| crystal | symmetry | system | theory | result |
|---|---|---|---|---|
| Mn3Ge5 (100) surface | P-4n2, No. 118 | Ge (out of 3 Ge) termination above Ge, Ge, 2 Ge (out of 3 Ge), 6 Mn and 3 Ge | r2SCAN meta-GGA | outward displacement of the outermost Ge atoms relative to the slab centre 0.14 Å |
| BaSrGa3 (170) surface | Cmcm, No. 63 | Ga termination above Ga and BaGa | r2SCAN meta-GGA | outward displacement of the outermost Ga atoms relative to the slab centre -0.22 Å |
| Zn2InTaN4 (110) surface | Pmn21, No. 31 | In termination above N | r2SCAN meta-GGA | outward displacement of the outermost In atoms relative to the slab centre -0.18 Å |
| Ti2MnFe | Fm-3m | (110) surface, ending in Ti2MnFe over Ti2MnFe | r2SCAN meta-GGA | outward displacement of the outermost Ti atoms relative to the slab centre 0.05 Å; outward displacement of the outermost Mn atoms relative to the slab centre -0.04 Å; outward displacement of the outermost Fe atoms relative to the slab centre -0.23 Å |
| Zr2N (110) surface | P42/mnm, No. 136 | Zr termination above Zr2N2 | r2SCAN meta-GGA | outward displacement of the outermost Zr atoms relative to the slab centre -0.17 Å |
| V6GeSb (111) surface | Pm-3, No. 200 | half a layer of Ge termination above 3 V | r2SCAN meta-GGA | outward displacement of the outermost Ge atoms relative to the slab centre -0.30 Å |
| Ni2GeSi (10-1) surface | P21/m, No. 11 | Ge termination above Si | r2SCAN meta-GGA | outward displacement of the outermost Ge atoms relative to the slab centre 0.00 Å |
| silver gallium selenide (010) surface | Pmn21, No. 31 | Se termination above Ag | r2SCAN+rVV10 | outward displacement of the outermost Se atoms relative to the slab centre 0.16 Å |